r2SCAN+rVV10 gives a D022 NbGa3(001)/tetragonal Pb2ZrTiO6(110) [perovskite (100)] stack a minimum distance across the interface d_min of 2.10 angstrom and an interfacial dipole shift of 0.83 eV.

HSE06 + SOC gives Si/Si0.5625Ge0.4375 on Si(110) a CBM of Si0.5625Ge0.4375 relative to Si of 0.100 eV, a VBM of Si relative to Si0.5625Ge0.4375 of -0.471 eV, a computed energy gap of Si of 1.123 eV and a computed energy gap of Si0.5625Ge0.4375 of 0.752 eV.

r²SCAN predicts that a-Hf0.6Si0.4O2/GaAs (remark: a learned potential made the glass; this method failed its lab check) has a dielectric film density of 5.675 g/cc and a gate dielectric optical permittivity ε_opt of 3.046.

r2SCAN+rVV10 with HSE06 band edges predicts that a film of cubic LaS(100) on cubic ScN(100) (remark: this method failed a lab check: a barrier's change between two metals on one substrate) has an n-type SBH of -0.08 eV and a p-type SBH of 1.01 eV.

r2SCAN+rVV10 with HSE06 band edges gives Ag(111) on top of Hf-terminated SrHfO3(101) an n-type SBH of 2.69 eV.

r²SCAN gives the a-Al2O3/Y3Zr interface (remark: a learned potential made the glass) a work function Φ of the detached electrode of 2.898 eV.

a dielectric-dependent hybrid + SOC gives CaTiO3/AgSbO3 on CaTiO3(001) a VBM of CaTiO3 relative to AgSbO3 of -0.559 eV, a computed energy gap of CaTiO3 of 3.919 eV and a computed energy gap of AgSbO3 of 1.189 eV.

r2SCAN+rVV10 with HSE06 band edges gives cubic Y3Al5O12(110) deposited on orthorhombic ZnSb(010) a VBM of Y3Al5O12 relative to ZnSb of -3.48 eV.

r2SCAN+rVV10 with HSE06 band edges gives a film of hexagonal Ho(10-10) on orthorhombic BaTiO3(100) (remark: this method failed a lab check: a barrier's change between two metals on one substrate; 4f levels left out) an n-type SBH of 0.12 eV and a p-type SBH of 3.39 eV.

r2SCAN+rVV10 with HSE06 band edges predicts that cubic GaP(110) deposited on cubic Dy2O3(110) (remark: 4f levels left out) has a VBM of GaP relative to Dy2O3 of 2.93 eV and a CBM of GaP relative to Dy2O3 of -0.35 eV.

r2SCAN with hybrid band edges predicts that amorphous Si0.8Ga0.2O1.38N0.35 on 4H-SiC (remark: a learned potential made the glass) has a hole barrier height of 1.918 eV.

r2SCAN+rVV10 with HSE06 band edges predicts that Fm-3m Fe3Al(111) on P63/mmc SrIn2P2(0001) (remark: this method failed a lab check: a barrier's change between two metals on one substrate) has an n-type SBH of 0.61 eV and a p-type SBH of 0.39 eV.

r2SCAN+rVV10 gives TiAl(101) on top of ZrSiO4(100) (remark: this method failed its lab check) an interface separation energy of 1.25 J/m², a work of adhesion (capped at twice the metal surface energy) of 1.25 J/m² and a contact angle of 113 degrees.

r2SCAN+rVV10 predicts that a rhombohedral NaHoS2(10-14)/tetragonal AgAlS2(110) stack has a work of separation per unit area of 0.84 J/m², a minimum distance across the interface d_min of 2.32 angstrom and an interfacial dipole shift of -1.73 eV.

r2SCAN+rVV10 with HSE06 band edges gives tetragonal Ba2OTe(001) deposited on tetragonal Ga2AsP(001) [zincblende (100)] a VBM of Ba2OTe relative to Ga2AsP of -0.59 eV and a CBM of Ba2OTe relative to Ga2AsP of 0.06 eV.

r2SCAN+rVV10 gives Pm-3m NiAl(110) on Pm-3m PbTiO3(100) a minimum distance across the interface d_min of 1.90 angstrom and an interfacial dipole shift of 1.02 eV.